| formula | system | theory | remark | result |
|---|---|---|---|---|
| amorphous HfO$_{2}$ slab with a coverage of 6.7 OH nm⁻², holding the O-Ru(PhEt)(Et-chd·H)* complex from addition of Ru(PhEt)(Et-chd) to O-H* | reaction Ru(PhEt)(Et-chd·H)* + H2 → RuH(PhEt)* + Et-chd·H2, supercell area 1.19 nm², p$_{gas}$ = 10 Pa | transition-state theory on ωB97M-V//r2SCAN+rVV10 | not checked against measurements; a lower path may exist; one patch of a glass that a learned potential made; the precursor's own reaction is doubtful; the saddle may be that of another motion | activation energy for reaction out of the adsorbed state from the Arrhenius equation at 250 °C 1.34 eV; log10 of the surface reaction rate constant relative to the adsorbed state, k in s⁻¹, T = 250 °C -1.0; log10 of the backward rate constant (s⁻¹) at 250 °C 8.8; log10 of the reaction probability per surface collision at 250 °C -13.6 |
| a-SiO$_{2}$ with a surface OH coverage of 4.1 per nm² | reaction Mo(MeCp)(CO)2(NO) → Mo(MeCp)(CO)(NO)* + CO (Mo(MeCp)(CO)2(NO) = dicarbonyl(methylcyclopentadienyl)(nitrosyl)molybdenum) at a full inhibitor layer of (dimethylamino)trimethylsilane (bound by SiMe3(NMe2) + H* → SiC3H9* + C2H7N; 2.8 per nm²), less one molecule per cell,, 1.45 nm² supercell | rev-vdW-DF2//r2SCAN+rVV10 | not checked against measurements; an unconfirmed saddle; one patch of a glass that a learned potential made; the slab has a lower form | transition-state energy referenced to the reactants at infinite separation 1.23 eV; activation energy from the adsorbed state 1.89 eV; TS energy on the inhibited surface relative to that on the uninhibited surface, each at its best site 0.33 eV |
| pristine Cu(111) | reaction TiBr4 → TiBr3* + Br* at a full inhibitor layer of aniline (bound by aniline → C6H6N* + ½ H2; 5.4 per nm²), less one molecule per cell,, 1.48 nm² supercell | optB88-vdW//r2SCAN+rVV10 | not checked against measurements; an inhibitor lifts off the surface, over an unknown barrier; from a constrained structure, not a true saddle; includes a rearrangement of the surface; the inhibitors move aside, over an unknown barrier; the top may be a constrained point on the way into the layer | transition-state energy referenced to the reactants at infinite separation 0.38 eV; TS energy on the inhibited surface relative to that on the uninhibited surface, each at its best site 1.58 eV |
| pristine W(110) | reaction [C4H9S]* + AlMe2(OiPr) → Me* + [C4H9S]AlMe(OiPr) (AlMe2(OiPr) = isopropoxodimethylaluminium) at a full inhibitor layer of butanethiol (bound by BuSH → C4H9S* + ½ H2; 6.1 per nm²), less one molecule per cell,, 1.48 nm² supercell | rev-vdW-DF2//r2SCAN+rVV10 | not checked against measurements; the reference layer relaxed to a lower form | E(separated products) − E(separated reactants) 1.63 eV |
| bare TiN(100) | Mo(CO)6 adsorbed on a full inhibitor layer of iodoethane (bound by EtI → C2H5* + I*; 1.7 per nm²), 1.78 nm² cell, gas at 10 Pa | transition-state theory on r2SCAN+rVV10 | not checked against measurements; its electronic state is in doubt; with estimated vibrations | log10 of the fractional coverage of physisorbed or chemisorbed intact molecules in equilibrium with the gas at 250 °C, not counting reactions -1.3 |
| unpassivated (010)-oriented NiSi (Pnma axes, with b the smallest lattice constant) | reaction C4H9S* → C4H9* + S* at a full inhibitor layer of butanethiol (bound by BuSH → C4H9S* + H*; 4.4 per nm²), 1.13 nm² supercell | transition-state theory on optB88-vdW//r2SCAN+rVV10 | r2SCAN+rVV10 missed its lab check on layers' densities and losses; a lower path may exist; the slab has a lower form; with estimated vibrations | k$_{B}$ T² d ln k$_{fwd}$/dT at 250 °C 0.42 eV; log10 of the forward rate constant in s⁻¹ at 250 °C 9.5; log10(r$_{fwd}$ / s⁻¹) per site at 250 °C, reverse reaction neglected 9.5 |
| hydroxylated hexagonal La$_{2}$O$_{3}$(0001) slab with a surface OH concentration of 10.0 nm⁻² | reaction O-H* + RuO4 → O-RuO3(OH)*, 1.20 nm² supercell | rev-vdW-DF2//r2SCAN+rVV10 | r2SCAN+rVV10 missed its lab check on barriers; the slab has a lower form; the surface has many forms, and lower ones may exist | transition-state energy referenced to the reactants at infinite separation -0.32 eV |
| Ru(0001) with 1 ML of H in fcc hollow sites | reaction Ru(tmm)(CO)3 → Ru(tmm)(CO)2* + CO* (Ru(tmm)(CO)3 = tricarbonyl(trimethylenemethane)ruthenium), supercell area 1.01 nm², p$_{gas}$ = 10 Pa | transition-state theory on optB88-vdW//r2SCAN+rVV10 | r2SCAN+rVV10 missed its lab check on sticking probabilities; another reaction may be faster | activation energy for reaction out of the adsorbed state from the Arrhenius equation at 250 °C 1.35 eV; log10 of the surface reaction rate constant relative to the adsorbed state, k in s⁻¹, T = 250 °C -1.0; log10 of the backward rate constant (s⁻¹) at 250 °C 2.8; log10(r$_{fwd}$ / s⁻¹) per site at 250 °C, reverse reaction neglected -9.2 |
| bare Cu(111) versus methylated amorphous SiO$_{2}$ (a model of SiOCH), with 2.8 Si-CH$_{3}$ and 1.4 OH per nm² | initial uptake of (tert-butylimido)tris(dimethylamido)tantalum with no inhibitor, 10 Pa precursor partial pressure | transition-state theory on optB88-vdW//r2SCAN+rVV10 (no better than guessing on published processes) | r2SCAN+rVV10 missed its lab check on sticking probabilities; first steps on ideal surfaces, not a film's selectivity; one patch of a glass that a learned potential made; the slab may have a lower form; this approach missed its lab check on selectivity; uptake on Cu(111) may be too high; uptake on SiOCH may be too high | orders of magnitude by which uptake on Cu(111) is faster than on SiOCH at 150 °C -0.7 |
| a-Al$_{2}$O$_{3}$ with a surface OH coverage of 7.2 per nm² | tris(acetylacetonato)ruthenium adsorbed, 2.22 nm² supercell | transition-state theory on HSE06-D3(BJ)//r2SCAN+rVV10 | not checked against measurements; a lower, reacted state exists; one patch of a glass that a learned potential made; the slab has a lower form | molecular desorption activation energy from the local Arrhenius slope at 250 °C 1.62 eV; lg(k$_{des}$/s⁻¹), molecular desorption, T = 150 °C 2.3; lg(k$_{des}$/s⁻¹), molecular desorption, T = 250 °C 6.0; lg(k$_{des}$/s⁻¹), molecular desorption, T = 350 °C 8.5; lg(k$_{des}$/s⁻¹), molecular desorption, T = 450 °C 10.3 |
| pristine Mo(110) | reaction Mo(CO)6 → Mo(CO)5* + CO* at a full inhibitor layer of octylphosphonic acid (bound by OctPO3H2 → PC8H18O3* + ½ H2; 5.9 per nm²), supercell area 1.54 nm², p$_{gas}$ = 10 Pa | transition-state theory on optB88-vdW//r2SCAN+rVV10 | not checked against measurements; from a constrained structure, not a true saddle; the final products' energy is unknown; the inhibitors move aside, over an unknown barrier; with estimated vibrations | common logarithm of the net per-site reaction rate in s⁻¹ at 150 °C, competition from other reactions ignored -166.1; common logarithm of the net per-site reaction rate in s⁻¹ at 250 °C, competition from other reactions ignored -135.0; common logarithm of the net per-site reaction rate in s⁻¹ at 350 °C, competition from other reactions ignored -113.9 |
| a-InGaZnO$_{4}$ with a surface OH coverage of 6.9 per nm² | reaction O-H* + Hf(NEtMe)4 → O-Hf(NEtMe)3* + HNEtMe (Hf(NEtMe)4 = tetrakis(ethylmethylamido)hafnium), 2.33 nm² supercell | r2SCAN+rVV10 | this method missed its lab check on barriers; includes a rearrangement of the surface; one patch of a glass that a learned potential made; other bonds change too; the adsorbed molecule has a nearly broken bond; the slab has a lower form | activation energy from the adsorbed state 0.09 eV |
| bare Ir(111) | tetrakis(dimethylamido)hafnium adsorbed on a full inhibitor layer of aniline (bound by aniline → aniline*; 1.3 per nm²), less one molecule per cell,, 1.59 nm² cell, gas at 10 Pa | transition-state theory on rev-vdW-DF2//r2SCAN+rVV10 | not checked against measurements; with estimated vibrations | log10 of the fractional coverage of physisorbed or chemisorbed intact molecules in equilibrium with the gas at 250 °C, not counting reactions 0.0 |
| distorted bare cubic TaN(100) surface | reaction BuSH → SBu* + H* (by S-H scission, on the surface's metal atoms; BuSH = butanethiol), 1.54 nm² supercell | r2SCAN+rVV10 | not checked against measurements; a structure isn't fully relaxed; its electronic state is in doubt; the ideal slab's distortion is peculiar to this cell | annealed-surface reaction energy, separated reactants to adsorbed products -2.78 eV |
| (NH$_{2}$ + H)/Si(100)-(2×1) (1 NH$_{2}$ and 1 H per dimer, all NH$_{2}$ on the same side of the row) | reaction Si-H* + MoOCl4 → Si-Cl* + MoHOCl3, 1.18 nm² supercell | HSE06-D3(BJ)//r2SCAN+rVV10 | not checked against measurements | E(separated products) − E(separated reactants) -0.54 eV |
| pristine Co(0001) | reaction CoCp(CO)2 → Co(CO)2* + C5H5* (CoCp(CO)2 = dicarbonyl(cyclopentadienyl)cobalt) at a full inhibitor layer of acetylacetone (enol) (bound by Hacac → C5H7O2* + ½ H2; 2.7 per nm²), supercell area 1.47 nm², p$_{gas}$ = 10 Pa | transition-state theory on optB88-vdW//r2SCAN+rVV10 | not checked against measurements; a higher saddle may lie on the way; an unconfirmed saddle; the inhibitors move aside, over an unknown barrier; the product can fall back, so it assumes a further step that takes 1 s; with estimated vibrations | common logarithm of the net per-site reaction rate in s⁻¹ at 150 °C, competition from other reactions ignored -23.5; common logarithm of the net per-site reaction rate in s⁻¹ at 250 °C, competition from other reactions ignored -19.3; common logarithm of the net per-site reaction rate in s⁻¹ at 350 °C, competition from other reactions ignored -16.5 |